First-principles data

r2SCAN predicts that the monoclinic CuPt₂S₄ (010) surface in P2/m has a surface energy per unit area of 0.81 J/m².
r2SCAN predicts that the trigonal Cl₂Mn (0001) surface in P3̄m1 has a surface energy per unit area of 0.02 J/m².
r2SCAN gives the hexagonal Ag₂Al₃Ca (101̄0) surface in P6/mmm a surface energy per unit area of 1.00 J/m².
r2SCAN+rVV10 gives the CdGeP₂ chalcopyrite (110) surface a surface energy per unit area of 0.85 J/m².
r2SCAN+U+rVV10 predicts that the tetragonal HgNi₂O₄ (001) surface in I4₁/amd (remark: may be polar) has a surface energy per unit area of 1.10 J/m².
r2SCAN gives the α-P₂Zn (110) surface a surface energy per unit area of 0.84 J/m².
r2SCAN gives the half-Heusler MgPdSb (110) surface a surface energy per unit area of 0.96 J/m².
r2SCAN predicts that the tetragonal As₄CdGeIn₂ (110) surface in I4̄ has a surface energy per unit area of 0.59 J/m².
PBEsol gives the tetragonal Ge₂SiSn (110) surface in I4̄2d a surface energy per unit area of 1.00 J/m².
r2SCAN predicts that the monoclinic Gd₂GeO₅ (101̄) surface in P2₁/c has a surface energy per unit area of 0.78 J/m².
r2SCAN predicts that the (11-26) surface of Mg2OsCu3 in R-3m has a surface energy per unit area of 1.67 J/m².
r2SCAN+rVV10 gives the PbSb2O6-type CaO₆Sb₂ (112̄2) surface in P3̄1m a surface energy per unit area of 1.33 J/m².
r2SCAN predicts that the (10-13) surface of B82-Zr2Al in P63/mmc has a surface energy per unit area of 1.94 J/m².
r2SCAN+rVV10 gives the cubic CRh₃Th (111) surface in Pm3̄m a surface energy per unit area of 0.98 J/m².
r2SCAN predicts that the (131) surface of NdMg5Ni in Cmcm (no spin) has a surface energy per unit area of 0.94 J/m².
r2SCAN predicts that the monoclinic As₃Cd₂PSi₂ (210) surface in C2 has a surface energy per unit area of 0.70 J/m².
r2SCAN gives the rhombohedral CuS₄Ti₂ (011̄2) surface in R3̄m a surface energy per unit area of 0.52 J/m².
r2SCAN gives the monoclinic Fe₃Ga₃Mn₂ (001) surface in C2/m a surface energy per unit area of 1.48 J/m².
r2SCAN gives the (210) surface of Ga2SiSe in Pna21 (remark: may be polar) a surface energy per unit area of 0.67 J/m².
r2SCAN predicts that the (110) surface of La7YAl8O24 in Pm-3m (remark: perhaps lowered by a distortion) has a surface energy per unit area of 1.99 J/m².
r2SCAN gives the (010) surface of Ga3SiCN3 in Pm (remark: may be polar) a surface energy per unit area of 2.38 J/m².
r2SCAN+rVV10 predicts that the triclinic Hg₈ReTe₁₂Zn₃ (100) surface in P1 has a surface energy per unit area of 0.38 J/m².
r2SCAN+rVV10 predicts that the defect chalcopyrite Ga₂S₄Zn (101) surface in I4̄ (remark: may be polar) has a surface energy per unit area of 0.73 J/m².
r2SCAN gives the tetragonal HfMg₃Rh₄ (001) surface in P4/mmm a surface energy per unit area of 1.84 J/m².
r2SCAN predicts that the (121) surface of Ti2Mo3Si3 in I4/m has a surface energy per unit area of 2.46 J/m².
r2SCAN+rVV10 predicts that the monoclinic Ga₇N₈Sc (010) surface in Cm has a surface energy per unit area of 2.62 J/m².
r2SCAN predicts that the (321) surface of NaAl12 in I4/mmm has a surface energy per unit area of 0.86 J/m².
r2SCAN gives the orthorhombic CuHfSi (112) surface in Pnma a surface energy per unit area of 2.01 J/m².
PBEsol gives the (110) surface of CaTi2O4 in Cmcm a surface energy per unit area of 1.36 J/m².
r2SCAN predicts that the (105) surface of Sc3As2Se in Immm has a surface energy per unit area of 0.85 J/m².
r2SCAN gives the (100) surface of SrPdCd4 in Cmcm a surface energy per unit area of 0.69 J/m².
r2SCAN gives the triclinic O₁₂Sr₄TiZr₃ (11̄2) surface in P1̄ a surface energy per unit area of 1.28 J/m².